Q: What does rev-vdW-DF2 give for the band of the skeletal bend at CH bonded to two C (mixed with the skeletal bend at CH bonded to two C and Cu; skeletal bend at C bonded to two C and N; the highest in wavenumber of 5 such; one mode per cell) at the reacting site after the step aniline → NHPh* + H* (aniline dissociates at a bond to H) on clean Cu(111) surface (0.9 nm² surface cell) (remark: such values missed their lab check in r2SCAN+rVV10; the product may have lower forms)?
A: The harmonic vibrational frequency is 981 1/cm.